First-principles data

We ran r²SCAN on Mn2SbAs (P-3m1) and found that its mass density is 6.51 g/cm³, its energy relative to the most stable decomposition products is 38 meV per atom, its energy of cohesion is 3.27 eV per atom and its electronic DOS g(E$_{F}$) is 0.43 per eV per atom.
When triclinic Al$_{2}$V$_{3}$Mo$_{7}$O$_{18}$ (P1) is calculated with r2SCAN+U, the mass density is 5.91 g/cm³ and the energy relative to the most stable decomposition products is 28 meV per atom.
When tetragonal Li$_{2}$Ti$_{2}$NbF$_{15}$ (I4/m) is calculated with r2SCAN+rVV10, the mass density is 3.19 g/cm³ and the energy of cohesion is 5.14 eV per atom.
When monoclinic V$_{2}$MoO$_{6}$ (C2/m) is calculated with r²SCAN, the mass density is 5.24 g/cm³, the energy relative to the most stable decomposition products is 5 meV per atom, the energy of cohesion is 6.01 eV per atom and the electronic DOS g(E$_{F}$) is 0.28 per eV per atom.
When PtNbSe2 (P63/mmc) is calculated with r²SCAN, the mass density is 9.29 g/cm³, the energy relative to the most stable decomposition products is 313 meV per atom, the energy of cohesion is 4.83 eV per atom and the electronic DOS g(E$_{F}$) is 0.39 per eV per atom.
When Pb2Pd(SeO3)2Cl2 (P21/c) is calculated with r²SCAN, the mass density is 5.84 g/cm³, the energy relative to the most stable decomposition products is -15 meV per atom and the energy of cohesion is 3.69 eV per atom. In experiments on Pb2Pd(SeO3)2Cl2 (monoclinic), the density is 5.897 g/cm³ (calculated from X-ray cell).
We ran r2SCAN+U on Mg2MnWO6 (No. 146) and found that its mass density is 5.88 g/cm³ and its energy relative to the most stable decomposition products is 31 meV per atom.
When triclinic CsNa$_{3}$Th$_{2}$F$_{12}$ (P$\bar{1}$) is calculated with r²SCAN, the mass density is 5.01 g/cm³, the energy relative to the most stable decomposition products is 22 meV per atom and the energy of cohesion is 5.29 eV per atom.
When monoclinic MnAlCl$_{5}$ (C2/c) is calculated with r2SCAN+U, the mass density is 2.26 g/cm³ and the energy relative to the most stable decomposition products is 20 meV per atom.
We ran r²SCAN on tetragonal CrS (P4/nmm) and found that its mass density is 1.45 g/cm³ and its energy of cohesion is 3.92 eV per atom. When CrS (monoclinic, C2/c) is measured, the density is 4.14 g/cm³. When CrS (phase not stated) is measured, the cohesive energy is 824 kJ/mol (heats of formation).
We ran r²SCAN on CsYNb2O7 (Amm2) and found that its mass density is 5.05 g/cm³ and its energy of cohesion is 6.44 eV per atom.
We ran r²SCAN on orthorhombic Lu$_{3}$Pt$_{5}$Al$_{6}$ (Immm) and found that its mass density is 11.50 g/cm³, its energy of cohesion is 5.69 eV per atom and its electronic DOS g(E$_{F}$) is 0.386 per eV per atom.